When InAlGa2As2P2 (space group Pm, No. 6) is calculated with r²SCAN0, the calculated band gap is 2.61 eV. When a film, in (10-10) orientation, of Hf<sub>2</sub>Ni<sub>4</sub>ZnIn (approximately 7 Å thick, with Co on the outermost Ni sites) is calculated with r2SCAN, the calculated band gap is 0.00 eV. When a (100)-oriented TiRh<sub>2</sub>Al surface (space group I4/mmm) (4.1-Å-thick slab) is calculated with HSE06, the calculated band gap is 0.00 eV. When Ga2GeS (space group I-42d) is calculated with HSE06, the calculated band gap is 1.49 eV. We ran HSE06@PBE on Ga4Se3S (space group Cm) and found that its calculated band gap is 1.89 eV. When ordered Ba<sub>0.8</sub>Ca<sub>0.2</sub>F<sub>2</sub> (space group I4/m) is calculated with HISS+SOC, the calculated band gap is 9.70 eV. When a (100)-oriented CaCu<sub>2</sub>Al<sub>2</sub> surface (space group P4/nmm) (4.1-Å-thick slab) is calculated with HSE06, the calculated band gap is 0.00 eV. When a (101)-oriented TaCo<sub>4</sub>Al<sub>5</sub> surface (space group P4/mmm) (11.1-Å-thick slab) is calculated with HSE06, the calculated band gap is 0.00 eV. When Pb<sub>3</sub>SSe<sub>2</sub> (space group C2/m) is calculated with GW (G0W0@r²SCAN), the calculated band gap is 0.75 eV. When a (100)-oriented RbCu<sub>2</sub>I<sub>3</sub> surface (space group Pnma) (13.9-Å-thick slab) is calculated with HSE06, the calculated band gap is 3.51 eV. We ran r²SCAN0 on Ba<sub>4</sub>Ca<sub>5</sub>Se<sub>3</sub>Te<sub>6</sub> (space group C2) and found that its calculated band gap is 3.20 eV. When Pd<sub>3</sub>PtGe<sub>2</sub> (space group C2/c) is calculated with HSEsol, the calculated band gap is 0.00 eV.